acetylacetonate (acac) adlayer on Mo(110), 1.12 nm² cell, acac: acetylacetonate by r2SCAN+rVV10//rev-vdW-DF2 (remark: not checked against measurements; a forced packing, past saturation) -> average formation energy ΔE_form per adsorbed species at 4.5 adsorbates/nm², with gaseous CH4, H2O and H2 as references 4.21 eV
BuOH adsorbed on hydroxylated anatase TiO2(001), with 4.7 terminal OH per nm², intact molecule, surface coverage 0.78 nm^-2 by RPBE-D3//r2SCAN+rVV10 (remark: not checked against measurements; the real surface's reconstruction is left out) -> Ead (negative values indicate attraction to the surface) -0.81 eV